{"compound": "LaYCu2O2Te2", "space_group": "P4mm, no. 99", "system": "neutral La vacancy defect, 32-atom supercell, elemental reference states", "method": "SCAN", "remark": "doubtful: it includes the strain energy of another functional's geometry", "energy of formation [eV]": 6.9}
{"compound": "Se8TeO3", "space_group": "C2, no. 5", "method": "r2SCAN+rVV10", "optical reflectance for 589 nm light [%]": 33.89, "real refractive index (589 nm)": 3.662, "optical constant k at λ = 589 nm": 0.650, "real refractive index (193 nm)": 1.535, "optical constant k at λ = 193 nm": 1.046}
{"compound": "CoPdNi", "space_group": "P3m1, no. 156", "system": "substitutional Au on the Ni site (site 3 of 4), 25% Au substitution", "method": "DFT-PBEsol", "N(E) within ~0.4 eV of E_F [states/eV per atom]": 1.099, "electron spin polarization in an energy window around E_F [%]": -56.62, "M_tot per cell [Bohr magnetons]": 10.02, "largest single-site spin moment (m_max) [Bohr magnetons]": 1.892}
{"compound": "(10-10) PbSnSSe surface", "space_group": "R-3m, no. 166", "system": "3.6 Å thick layer", "method": "DFT-r2SCAN", "γ_surf [J m⁻²]": 0.4}